First-principles data

Task: estimate the DFT (r2SCAN) result for Hf3ZrCN2 (I4mm).
Answer: formation energy -1.43 eV/atom

Q: What does DFT (r2SCAN) give for SnSi6C (Pm) (-0.75% equibiaxial strain in (100))?
A: The calculated band gap is 0.00 eV.

Task: estimate the rVV10 result for alpha-oxygen (O) (pressure: 1.5 GPa).
Answer: lowest optical phonon at the zone centre (negative if imaginary) 151.5 cm⁻¹

Q: What does DFT (PBEsol) give for TiMgN2 (I4_1/amd) (same cell size and shape as MgTaN2)?
A: The density of states within about 0.2 eV of the Fermi level is 0.025 states/eV per atom.

Q: What does CAM-B3LYP give for MgRbAs (P4/nmm)?
A: The calculated smallest direct gap is 4.365 eV.

Task: estimate the rev-vdW-DF2 result for KScSe2 (P-3m1).
Answer: formation energy -1.68 eV/atom

Task: estimate the r2SCAN+SOC result for Mg2LaPd2 (I4/mmm).
Answer: volume 21.5 Å³/atom

Q: What does optPBE-vdW give for AgZn5 (P4/mmm) (same cell size and shape as Au5Ag)?
A: The density of states within about 0.2 eV of the Fermi level is 0.377 states/eV per atom.

Task: estimate the hybrid DFT (HSE06) result for Sc2GeTe (R-3m).
Answer: density of states within about 0.2 eV of the Fermi level 0.105 states/eV per atom

Task: estimate the DFT (r2SCAN) result for RhY2Si (Amm2).
Answer: density of states within about 0.2 eV of the Fermi level 0.677 states/eV per atom and mean Fermi velocity 3.157 10⁵ m/s

Q: What does hybrid DFT (HSE06) give for Ta4WMoAg2 (Amm2)?
A: The density of states within about 0.2 eV of the Fermi level is 0.604 states/eV per atom.

Q: What does GFN1-xTB (tight binding) give for B3GaN4 (P3m1)?
A: The lowest optical phonon at the zone centre (negative if imaginary) is 152.1 cm⁻¹.

Task: estimate the hybrid DFT (HSE06) result for AlGa2Bi2Sb5 (R3m).
Answer: volume 34.4 Å³/atom

Task: estimate the hybrid DFT (HSE06) result for Ba3PCl3 (Pm-3m).
Answer: calculated band gap 1.65 eV

Q: What does DFT (PBEsol) give for BaP3 (C2/m)?
A: The calculated band gap is 0.37 eV.

Q: What does DFT (PBEsol) give for ZnCa2O3 (Cc) (remark: without LO-TO splitting)?
A: The highest zone-center phonon is 504 cm-1.